Task: estimate the DFT-PBEsol result for a (100) slab of triclinic CuO4W (9.3 Å film) (remark: not the ground state; doubtful).
Answer: E_surf 2.81 J/m2

Task: estimate the hybrid DFT (HSE06) result for a (10-10) slab of Ti-Al compound TiAl2 (P63/mmc) (13.2 Å film) (remark: doubtful: it includes the strain energy of another functional's geometry).
Answer: E_surf 1.65 J/m2

Q: What does DFT (r2SCAN) give for a (101) slab of Co-Pt-Cu compound Co2Pt3Cu (P4/mmm) (5.2 Å film)?
A: The E_surf is 1.99 J/m2.

Task: estimate the SevenNet-l3i5 (machine-learned potential) result for the (110) surface of ZrCo2Al (Fm-3m) (10.6 Å film).
Answer: E_surf 1.70 J/m2

Q: What does GAM give for a (001) slab of bismuth indium selenide BiInSe3 (Pnma) (13.5 Å film) (remark: doubtful: it includes the strain energy of another functional's geometry)?
A: The E_surf is 0.04 J/m2.

Task: estimate the DFT (r2SCAN) result for a (10-10) slab of cobalt aluminum silicide Co2AlSi2 (P-3m1) (13.5 Å film).
Answer: E_surf 2.46 J/m2

Q: What does DFT-PBEsol give for a (110) slab of Mo-Ru compound MoRu2 (C2/m) (7.8 Å film)?
A: The E_surf is 3.36 J/m2.

Q: What does DFT (r2SCAN) give for the (100) surface of Y2Sc2AlN5 (C2/m) (9.4 Å film)?
A: The E_surf is 2.99 J/m2.

Q: What does hybrid DFT (HSE06) give for a (100) slab of Ag2BInS4 (I-4) (11.1 Å film)?
A: The E_surf is 0.60 J/m2.

Task: estimate the hybrid DFT (HSE06) result for a (110) slab of Ta-W-Ru compound Ta4WRu (P4/mmm) (9.0 Å film) (remark: doubtful: it includes the strain energy of another functional's geometry).
Answer: E_surf 3.04 J/m2

Task: estimate the HISS result for a (101) slab of niobium molybdenum germanide Nb4MoGe3 (I4/mcm) (9.0 Å film) (remark: doubtful: it includes the strain energy of another functional's geometry).
Answer: E_surf 2.11 J/m2

Q: What does EAM (force field) give for the (010) surface of TaW2Mo (Imm2) (9.0 Å film)?
A: The E_surf is 2.33 J/m2.

Q: What does EAM (force field) give for a (001) slab of Ti-Ta compound TiTa (P4/nmm) (6.4 Å film)?
A: The E_surf is 1.25 J/m2.

Q: What does HSE12s give for a (010) slab of tungsten nickel boride W2NiB2 (Immm) (9.1 Å film) (remark: doubtful: it includes the strain energy of another functional's geometry)?
A: The E_surf is 3.50 J/m2.

Task: estimate the hybrid DFT (HSE06) result for the (110) surface of SnPtO4 (I41md) (9.3 Å film).
Answer: E_surf 1.67 J/m2

Q: What does PET-OMat-S (machine-learned potential) give for a (110) slab of hafnium manganese nitride Hf3MnN (Cmcm) (6.2 Å film)?
A: The E_surf is 1.81 J/m2.

Task: estimate the DFT (r2SCAN) result for the (10-10) surface of ScPd6Sn2 (P-62m) (12.9 Å film).
Answer: E_surf 1.22 J/m2

Task: estimate the hybrid DFT (HSE06) result for a (100) slab of lead telluride PbTe2 (I4/mcm) (3.4 Å film) (remark: doubtful: it includes the strain energy of another functional's geometry).
Answer: E_surf 0.37 J/m2

Q: What does DFT (r2SCAN) give for a (100) slab of Pb3S4SeSn2 (I4mm) (6.2 Å film)?
A: The E_surf is 0.42 J/m2.

Task: estimate the AM05 result for a (100) slab of AsCuHfSi (P4/nmm) (5.4 Å film) (remark: doubtful: it includes the strain energy of another functional's geometry).
Answer: E_surf 2.06 J/m2

Q: What does HSE12 give for a (100) slab of SScSe (P-1) (3.7 Å film) (remark: doubtful: it includes the strain energy of another functional's geometry)?
A: The E_surf is 0.55 J/m2.

Q: What does PBEsol+D3(BJ) give for a (100) slab of ordered Mg0.75Zn0.25O (P4/nmm) (6.0 Å film) (remark: doubtful: it includes the strain energy of another functional's geometry)?
A: The E_surf is 2.80 J/m2.

Q: What does DFT-PBEsol give for the (100) surface of ScGa (Cmcm) (7.9 Å film)?
A: The E_surf is 1.63 J/m2.

Task: estimate the hybrid DFT (HSE06) result for a (100) slab of tantalum germanide Ta2Ge (Pnma) (10.2 Å film) (remark: doubtful: it includes the strain energy of another functional's geometry).
Answer: E_surf 3.23 J/m2